DFT results

formula  space group  system  functional  remark  result
La2Ni2I  C2/m  -  r2SCAN+rVV10  -  surface energy weighted by Wulff facet area fractions 0.81 J/m²; area fraction of the dominant facet family in the Wulff shape 33 %; flatness of the Wulff construction 1.837; elongation ratio of the Wulff shape 1.02; Wadell sphericity of the Wulff polyhedron 0.88; formation energy E_f of 5 nm NPs -0.593 eV per atom
CrB-type TaB  -  face: (0 1 0)  r2SCAN  -  surface energy weighted by Wulff facet area fractions 3.47 J/m²; area fraction of the dominant facet family in the Wulff shape 41 %; flatness of the Wulff construction 1.03; elongation ratio of the Wulff shape 1.07; Wadell sphericity of the Wulff polyhedron 0.95; formation energy E_f of 5 nm NPs -0.577 eV per atom
LaRuGa3  I4mm, no. 107  -  r2SCAN+rVV10  -  surface energy weighted by Wulff facet area fractions 1.306 J/m²; area fraction of the dominant facet family in the Wulff shape 26 %; flatness of the Wulff construction 1; elongation ratio of the Wulff shape 1.05; Wadell sphericity of the Wulff polyhedron 0.97; formation energy E_f of 5 nm NPs -0.338 eV per atom
Ta3AlB8  P6/mmm, no. 191  face: (1 0 4)  r2SCAN  -  surface energy weighted by Wulff facet area fractions 1.67 J/m²; flatness of the Wulff construction 1.83; elongation ratio of the Wulff shape 1; Wadell sphericity of the Wulff polyhedron 0.87; formation energy E_f of 5 nm NPs -0.395 eV per atom
Sb2AsS2  C2/m, no. 12  -  r2SCAN+rVV10  -  surface energy weighted by Wulff facet area fractions 0.44 J/m²; area fraction of the dominant facet family in the Wulff shape 35 %; flatness of the Wulff construction 1.81; elongation ratio of the Wulff shape 1.12; Wadell sphericity of the Wulff polyhedron 0.88; formation energy E_f of 5 nm NPs -0.133 eV per atom
Ta2PtSe7  C2/m  -  vdW-DF3-opt2  -  surface energy weighted by Wulff facet area fractions 0.38 J/m²; area fraction of the dominant facet family in the Wulff shape 58 %; flatness of the Wulff construction 2.57; elongation ratio of the Wulff shape 1.4; Wadell sphericity of the Wulff polyhedron 0.74; formation energy E_f of 5 nm NPs -0.546 eV per atom
Ta4N5  I4/m  face: (1 1 0)  r2SCAN  -  surface energy weighted by Wulff facet area fractions 1.60 J/m²; area fraction of the dominant facet family in the Wulff shape 60.5 %; flatness of the Wulff construction 1.02; elongation ratio of the Wulff shape 1; Wadell sphericity of the Wulff polyhedron 0.83; formation energy E_f of 5 nm NPs -1.108 eV per atom
Sc3Mg3In2  R3m, no. 160  -  r2SCAN+rVV10  -  surface energy weighted by Wulff facet area fractions 1.198 J/m²; flatness of the Wulff construction 1.04; elongation ratio of the Wulff shape 1; Wadell sphericity of the Wulff polyhedron 0.96; formation energy E_f of 5 nm NPs -0.091 eV per atom
Ni7GeAs2  Pnma  -  r2SCAN  with most of the surface rearranged  surface energy weighted by Wulff facet area fractions 1.044 J/m²; area fraction of the dominant facet family in the Wulff shape 31 %; flatness of the Wulff construction 1.21; elongation ratio of the Wulff shape 1.04; Wadell sphericity of the Wulff polyhedron 0.92; formation energy E_f of 5 nm NPs -0.023 eV per atom
fluorite-type PtAl2  Fm-3m, no. 225  -  r2SCAN  -  surface energy weighted by Wulff facet area fractions 1.39 J/m²; flatness of the Wulff construction 1; elongation ratio of the Wulff shape 1; Wadell sphericity of the Wulff polyhedron 0.93; formation energy E_f of 5 nm NPs -0.774 eV per atom
antiperovskite Sc3InN  Pm-3m, no. 221  -  r2SCAN  -  surface energy weighted by Wulff facet area fractions 1.60 J/m²; area fraction of the dominant facet family in the Wulff shape 60 %; flatness of the Wulff construction 1; elongation ratio of the Wulff shape 1; Wadell sphericity of the Wulff polyhedron 0.93; formation energy E_f of 5 nm NPs -1.044 eV per atom
Sc3InS  Pnma  -  r2SCAN+rVV10  -  surface energy weighted by Wulff facet area fractions 1.29 J/m²; area fraction of the dominant facet family in the Wulff shape 21 %; flatness of the Wulff construction 1.048; elongation ratio of the Wulff shape 1.1; Wadell sphericity of the Wulff polyhedron 0.96; formation energy E_f of 5 nm NPs -0.862 eV per atom
Hf3Te4  P63/m  face: (0 0 1)  r2SCAN  -  surface energy weighted by Wulff facet area fractions 0.62 J/m²; flatness of the Wulff construction 1; elongation ratio of the Wulff shape 1.19; Wadell sphericity of the Wulff polyhedron 0.96; formation energy E_f of 5 nm NPs -0.734 eV per atom; {001} Wulff area fraction 0.0 %
YRh4Ga3  P4/mmm  -  r2SCAN  -  surface energy weighted by Wulff facet area fractions 1.55 J/m²; area fraction of the dominant facet family in the Wulff shape 48 %; flatness of the Wulff construction 1.031; elongation ratio of the Wulff shape 1; Wadell sphericity of the Wulff polyhedron 0.95; formation energy E_f of 5 nm NPs -0.620 eV per atom
SrIrBe  P4/nmm, no. 129  -  r2SCAN+rVV10  -  surface energy weighted by Wulff facet area fractions 0.786 J/m²; area fraction of the dominant facet family in the Wulff shape 50 %; flatness of the Wulff construction 2.1; elongation ratio of the Wulff shape 1; Wadell sphericity of the Wulff polyhedron 0.82; formation energy E_f of 5 nm NPs -0.091 eV per atom
Ti8Nb2CrSb5  I422, no. 97  face: (0 0 1)  PBEsol  -  surface energy weighted by Wulff facet area fractions 1.70 J/m²; area fraction of the dominant facet family in the Wulff shape 30 %; flatness of the Wulff construction 1.01; elongation ratio of the Wulff shape 1; Wadell sphericity of the Wulff polyhedron 0.98; formation energy E_f of 5 nm NPs -0.219 eV per atom
Fe2Ni3  I4/mmm, no. 139  -  r2SCAN  -  surface energy weighted by Wulff facet area fractions 2.433 J/m²; area fraction of the dominant facet family in the Wulff shape 42 %; flatness of the Wulff construction 1.03; elongation ratio of the Wulff shape 1; Wadell sphericity of the Wulff polyhedron 0.96; formation energy E_f of 5 nm NPs 0.126 eV per atom